Q: What does a mean-field microkinetic model on r2SCAN+rVV10//rev-vdW-DF2 (worse than guessing on published processes) give for Ni₂Al₃ growth by thermal ALD on aluminum-terminated Ni₂Al₃(101̄1) from nickel acetylacetonate, Ni(acac)2, then Al(CH₃)₃ and finally H₂ (doses: 10 Pa for 2 s then 100 Pa for 10 s then 100 Pa for 10 s, with 5 s purges, acac: acetylacetonate) (remark: this model missed its lab check; the precursor already loosens a ligand as it lands; the model has no sink for the precursor's carbon, so any that stays limits growth; saturation is unsure, as dense layers rebuild the surface; the cycles deposit an excess of the co-reactant's metal, with solid Al2O3 favoured; the co-reactant alone keeps depositing its own metal; not yet steady)?
A: The net per-cycle Al growth at 400 °C is 14 atoms/nm² and the net per-cycle Ni growth at 400 °C is 0.00 atoms/nm².

Task: estimate the result of a mean-field microkinetic model on r2SCAN+rVV10//rev-vdW-DF2 (worse than guessing on published processes) for thermal atomic layer deposition of NiAl from NiCl₂ followed by Al(CH₃)₃ on the Al-terminated NiAl(100) surface (doses: 10 Pa for 2 s then 100 Pa for 10 s, with 5 s purges) (remark: this model missed its lab check; growth may be false or begin too cold, as the functionals may put it too far downhill; growth from the precursor alone may be false; saturation is unsure, as dense layers rebuild the surface; self-limited growth, off the film's composition, with solid C favoured; not yet steady).
Answer: net per-cycle Al growth at 100 °C 0.00 atoms/nm² and net per-cycle Ni growth at 100 °C 1.4 atoms/nm²

Task: estimate the result of a mean-field microkinetic model on rev-vdW-DF2 (worse than guessing on published processes) for the thermal ALD cycle for Al₃Ti on the Al-terminated (110) face of Al₃Ti with TiBr₄ in the first half-cycle and AlH₃(N(CH₃)₃) in the second (doses: 10 Pa for 2 s then 100 Pa for 10 s, with 5 s purges) (remark: this model missed its lab check; some by-products' volatility is assumed; saturation is unsure, as dense layers rebuild the surface; the cycles deposit an excess of the co-reactant's metal; the co-reactant alone keeps depositing its own metal).
Answer: net per-cycle Al growth at 100 °C 460000 atoms/nm²

Task: estimate the result of a mean-field microkinetic model on RPBE//rev-vdW-DF2 (worse than guessing on published processes) for thermal ALD of CuAl2 on Al-terminated θ-CuAl2(001) from [Cu(Me-amd)]2, then AlH(CH3)2 (doses: 10 Pa for 2 s then 100 Pa for 10 s, with 5 s purges, Me-amd: N,N'-dimethylacetamidinate) (remark: this model missed its lab check; growth from the precursor alone may be false; the precursor already loosens a ligand as it lands; the model has no sink for the precursor's carbon, so any that stays limits growth; saturation is unsure, as dense layers rebuild the surface; the cycles deposit an excess of the co-reactant's metal, with solid AlN favoured; the co-reactant alone keeps depositing its own metal; not yet steady).
Answer: net per-cycle Al growth at 200 °C 52 atoms/nm², net per-cycle Cu growth at 200 °C 0.00 atoms/nm², net per-cycle Al growth at 400 °C 790 atoms/nm² and net per-cycle Cu growth at 400 °C 0.053 atoms/nm²

Q: What does a mean-field microkinetic model on optB88-vdW//rev-vdW-DF2 (worse than guessing on published processes) give for thermal ALD of CuAl on Al/Cu-terminated η2-CuAl(001) (axes b < c < a) from Cu(hfac)(vtms), then AlI3, then H2 (doses: 10 Pa for 2 s then 100 Pa for 10 s then 100 Pa for 10 s, with 5 s purges, hfac: hexafluoroacetylacetonate, vtms: vinyltrimethylsilane, SiC5H12) (remark: this model missed its lab check; the precursor already loosens a ligand as it lands; the model has no sink for the precursor's carbon, so any that stays limits growth; saturation is unsure, as dense layers rebuild the surface; no growth of CuAl, with solid Al2O3 favoured; that may be false, as this functional puts deposition too far uphill; not yet steady)?
A: The net per-cycle Al growth at 200 °C is -0.012 atoms/nm² and the net per-cycle Cu growth at 200 °C is 0.00 atoms/nm².

Q: What does a mean-field microkinetic model on rev-vdW-DF2 (worse than guessing on published processes) give for thermal ALD of Al3Sc on Al/Sc-terminated Al3Sc(111) from Sc(Me-amd)Cp2, then Al(N(CH3)2)3, then H2 (doses: 10 Pa for 2 s then 100 Pa for 10 s then 100 Pa for 10 s, with 5 s purges, Me-amd: N,N'-dimethylacetamidinate) (remark: this model missed its lab check; the model has no sink for the precursor's carbon, so any that stays limits growth; saturation is unsure, as dense layers rebuild the surface; no growth of Al3Sc, with solid ScN favoured; that may be false, as this functional puts deposition too far uphill)?
A: The net per-cycle Al growth at 400 °C is 0.00 atoms/nm² and the net per-cycle Sc growth at 400 °C is 0.033 atoms/nm².

Q: What does a mean-field microkinetic model on RPBE//rev-vdW-DF2 (worse than guessing on published processes) give for thermal ALD of RuAl on Al/Ru-terminated RuAl(110) from [RuCl2(CO)3]2, then Al(C2H5)3 (doses: 10 Pa for 2 s then 100 Pa for 10 s, with 5 s purges) (remark: this model missed its lab check; growth from the precursor alone may be false; the model has no sink for the precursor's carbon, so any that stays limits growth; self-limited growth, off the film's composition, with solid C favoured)?
A: The net per-cycle Al growth at 100 °C is 0.49 atoms/nm² and the net per-cycle Ru growth at 100 °C is 10 atoms/nm².